DFT results

| compound | symmetry | method | remark | bulk modulus K [GPa] |
|---|---|---|---|---|
| TaW | Fd-3m | r2SCAN meta-GGA | - | 260 |
| InGa3Al2N6 | Cm | PET-OMAD-S (machine-learned potential) | - | 175 |
| Ag2P2O7 | C2/m | MACE-MPA-0 (machine-learned potential) | - | 44 |
| BaLa2Zn3 | P4/mmm | DFT (PBEsol) | - | 41 |
| ZrZn2Sb | I-4m2 | DFT (PBEsol) | - | 104 |
| LiZrPtGa | F-43m | PET-OMat-S (machine-learned potential) | - | 128 |
| Si5C3Ge2 | Imm2 | r2SCAN meta-GGA | doubtful: it relaxed to a cell whose proportions differ from the given one's by over 8% | 134 |
| V3Ru2Ir | C2/m | PET-OMat-S (machine-learned potential) | - | 239 |
| CrNi3S4 | P-43m | DFT (PBEsol) | - | 67 |
| BaSrCa2Cu | P4/mmm | DFT (PBEsol) | - | 20 |
| RbCN | Pmmn | DFT (PBEsol) | - | 15 |
| BiGaF6 | R-3 | PET-MAD-S 1.6 (machine-learned potential) | - | 22 |
| Hf3VC4 | Pmmm | DFT (PBEsol) | - | 258 |
| NbTiAl | Imma | PET-OMat-S (machine-learned potential) | - | 131 |
| Ta3Mn2 | R-3m | DFT (PBEsol) | - | 237 |
| Ba2PbV6O18 | C222 | MACE-MPA-0 (machine-learned potential) | - | 48 |
| Li2AgAl3Te6 | P31m | PET-OMAD-S (machine-learned potential) | - | 42 |
| YMoO4 | C2/c | DFT (PBEsol) | - | 165 |
| Rb2NaKH4 | Cmmm | DFT (PBEsol) | - | 14 |
| RbCs2As | Fm-3m | AM05 | - | 10 |
| ordered Sn0.2Ge0.8 | R3m | DFT (PBEsol) | - | 60 |
| BeCdSn2As4 | I-4 | r2SCAN meta-GGA | - | 62 |
| BaAu2P4 | I4/mmm | DFT (PBEsol) | - | 86 |
| LiLuPdSn | F-43m | DFT-LDA | - | 107 |